self-trapped holes (a peroxide at charge +2) in amorphous In-Ga-Zn oxide (In:Ga:Zn = 2:3:1), Fermi level at the conduction band minimum, against the perfect film by hybrid DFT (HSE06) (remark: a learned potential made the glass; not checked against measurements, and a related check on crystals missed) → standard deviation over sites of the formation energy at the VBM, charge +2 0.49 eV